First-principles data

Compound  Symmetry  Functional  Result
monoclinic RhIr₃Ge₄  #6  r²SCAN  absorption cross section per unit volume of a small sphere in water from 400 to 700 nm 12 μm²/μm³; absorption cross section per unit volume of a small sphere in water from 700 to 1350 nm 6.6 μm²/μm³
Rb2CdPb  Cmcm  r²SCAN  bulk modulus B_0 12 GPa
IO2F  P212121  r²SCAN+rVV10 shifted to the HSE06 gap  E_onset (direct absorption, α = 1/μm) 4.31 eV; calculated onset energy in excess of the band gap E_g 0.04 eV; E_onset (direct absorption, α = 10/μm) 4.44 eV; linear absorption coefficient (direct transitions, 589 nm) 0.00 per μm; photovoltaic efficiency limit of a 0.5 μm film from direct optical transitions 0.0 %
tetragonal Pu₂Pt₄GaSi₃  #115  r²SCAN  net spin moment 0.00 Bohr magnetons per atom
monoclinic CaMn₅Cl₁₂  #12  r²SCAN+U+rVV10  net spin moment 0.28 Bohr magnetons per atom
cubic BiCu₃O₄  #223  r²SCAN+U  O 2p PDOS per atom integrated over occupied states 5.1; centre of gravity of the occupied O 2p states with respect to the Fermi energy -4.46 eV
TeO2  P-1  r²SCAN+rVV10  mean Bader charge on tellurium atoms 2.45 e; mean Bader charge on oxygen atoms -1.22 e
monoclinic SrGaTcO₅  #15  HSE06  calculated smallest direct band-gap energy E_g,dir 1.26 eV
kremersite ((NH₄)₂FeCl₅·H₂O)  -  r²SCAN+U+rVV10  principal component of the electric field gradient at the nitrogen site 0.176 ×10²¹ V/m²; EFG asymmetry parameter η at the N site 0.48; N NQCC (absolute value) 0.087 MHz; position of the highest-frequency peak in the nitrogen NQR spectrum 0.076 MHz; principal component of the electric field gradient at the iron site 2.43 ×10²¹ V/m²; EFG asymmetry parameter η at the Fe site 0.33
Rb4U3NbO12  Im-3m  r²SCAN+U  net spin moment 0.00 Bohr magnetons per atom
rhombohedral Sc₃Pd₄In  #166  r²SCAN  Sc 3d contribution to N(E_F) in states per eV per Sc atom 0.59; Pd 4d contribution to N(E_F) in states per eV per Pd atom 0.19; In 5s contribution to N(E_F) in states per eV per In atom 0.067; In 5p contribution to N(E_F) in states per eV per In atom 0.52
orthorhombic Mg₂Ag₅Al₅  #47  r²SCAN  width of the energy range where the principal components of Re ε differ in sign 0.00 eV; ⟨ε_2^inter⟩ (800–2500 nm) 45